DFT results

CaEu(CO3)2 (space group R-3) by HSE → electronic band gap at the HSE06 level 3.42 eV